Ge1 O1 S4 V3 [P-1, #2] by r2SCAN+rVV10 -> density 4.07 g/cm³, energy above competing phases 109 meV/atom, cohesive energy 5.03 eV/atom, states at Fermi level 0.19 per eV per atom
Ba2 Cu2 Se3 [P21/m, #11] by r²SCAN -> volume 26.4 Å³ per atom